DFT results

With PBEsol, we obtain for SnPbCd2SeTe3 [Pm] a mh* (harmonic average over directions) of 0.661 m_0, a Voigt–Reuss–Hill shear modulus of 12.22 GPa, a Young's modulus (Voigt–Reuss–Hill average) of 32.88 GPa, a highest Γ-point phonon frequency of the simulation cell of 165.8 cm^-1, a ΔH_mix relative to Pb2Cd2SeTe3 (Pm) and Sn2Cd2SeTe3 (Pm) of -1.938 meV per atom and a Poisson's ratio from the Hill-averaged bulk and shear moduli of 0.346.